Simulation summary

| Formula | Space group | Method | Result |
|---|---|---|---|
| orthorhombic OSc2Se2 | Ibam, no. 72 | r2SCAN | atomic volume 18.2 A^3/atom |
| Ba5Sr2Au4 | C2/m | r2SCAN | net magnetic moment μ 0.03 μ_B/atom |
| TiMnFe4 | F-43m | r2SCAN | C11 262 GPa; C12 101 GPa; C44 90.2 GPa |
| monoclinic O4RbSiY | P21/m, no. 11 | r2SCAN | EFG tensor eigenvalue Vzz for Si -2.19 ×10²¹ V/m²; asymmetry parameter of the electric field gradient at Si 0.45 |